{"formula": "CoV", "sg": "Pm-3m", "case": "+1% uniaxial strain along [110]", "xc": "MEAM (force field)", "average volume per atom [Å³ per atom]": 11.4}
{"formula": "CaIrAlO6", "sg": "P-31c", "xc": "GAM", "remark": "without LO-TO splitting", "top zone-centre optical mode [cm⁻¹]": 692}